Computed values

| compound | space group | functional | result |
|---|---|---|---|
| Rb2Li2ThSe4 | C2/m | r2SCAN+rVV10 | volume per atom 28.1 Å³ per atom |
| CsTiO(AsO4) | Pna21 | HSE | theoretical minimum direct band gap 4.73 eV; theoretical band gap in the presence of spin-orbit coupling 4.73 eV |